low-density a-InGaZnO4 model with ρ = 4.75 g·cm⁻³, In atom (bonded to 5 O at 2.05 to 2.24 Å) (the lower in coupling of 2 such), defect-free, quenched sample 3
functional: r2SCAN
remark: such values missed their lab check, which had only other elements; a learned potential made the glass
¹¹⁵In quadrupole coupling C_Q (eQV_zz/h): -212 MHz
asymmetry parameter η of the electric field gradient tensor: 0.63